First-principles data

r2SCAN+rVV10 gives a short-circuited stack of SrO-terminated SrRuO₃(001) bottom electrode, tetragonal P4mm PbTiO₃ (001) film and Au(001) top electrode (17 cation planes thick, ending in TiO2, cubic perovskite SrRuO3 and fcc Au strained to fit the film, abrupt single-domain model, polarized away from the top interface, reached by spontaneous reversal from the opposite polarity, at the interface that the polarization points toward) (remark: not checked against measurements; the top electrode is strained by up to 5.7%; the film reconstructed here) an areal density of Ti(film)–Sr(electrode) contacts of 26.6 per nm², a shortest contact distance between film Ti and electrode Sr atoms of 3.43 Å, an average Ti(film)–Sr(electrode) bond length of 3.43 Å, an areal density of Pb(film)–Sr(electrode) contacts of 6.6 per nm², a shortest contact distance between film Pb and electrode Sr atoms of 3.99 Å and an average Pb(film)–Sr(electrode) bond length of 3.99 Å.
transition-state theory with Eckart tunneling on r2SCAN-D4//ωB97X-D3(BJ) gives the protonolysis reaction IrF₅I(g) + HI(g) → IrF₄I₂(g) + HF(g) (remark: the same calculation in ωB97M-V missed its lab check on rates; overstated, as the saddle lies below the reactants; another path may be far faster; strong spin-orbit coupling is left out) a log₁₀ of the second-order rate constant (cm³ molecule⁻¹ s⁻¹) in the infinite-pressure limit at 100 °C of -17.4, a log₁₀ of the second-order rate constant (cm³ molecule⁻¹ s⁻¹) in the infinite-pressure limit at 200 °C of -16.4, a log₁₀ of the second-order rate constant (cm³ molecule⁻¹ s⁻¹) in the infinite-pressure limit at 300 °C of -15.7 and a log₁₀ of the second-order rate constant (cm³ molecule⁻¹ s⁻¹) in the infinite-pressure limit at 400 °C of -15.2.
r2SCAN+rVV10 predicts that the band of the twist of CH2 bonded to C and N (mixed with the wag of CH2 bonded to C and N; the higher in wavenumber of 2 such; one mode per cell) at the reacting site before the step O-H* + (O)2Hf(NEtMe)2* → (O)3Hf(NEtMe)* + HNEtMe (earlier: Hf(NEtMe)4 binds at O-H and loses NEtMe as HNEtMe, then the grafted group loses NEtMe as HNEtMe to another O-H) on amorphous SiO₂ with 4.1 OH/nm² (1.5 nm² cell) (remark: one small patch, and a learned potential made the glass) has a share of the assigned vibration in the band of 46 %.
LAK with a full core hole on r2SCAN geometries predicts that an O atom (neighbours Ga at 1.90 Å (which has 4 O), Ga at 1.98 Å (4 O), Ga at 2.01 Å (4 O); 1.87 Å from the defect) at an O vacancy (charge +2; the missing O was bonded to 3 Ga; nearest metals Ga at 1.8 Å, Ga at 1.9 Å, Ga at 3.3 Å, Ga at 3.5 Å and Ga at 3.6 Å) in amorphous In-Ga-O with In:Ga = 1:5 (remark: such values missed their lab check; a learned potential made the glass; includes a lasting rearrangement of the glass) has a defect-induced shift of the same atom's O K-edge onset of 0.63 eV and a shift in the center of gravity of the O K-edge absorption relative to the same atom without the defect of -0.28 eV.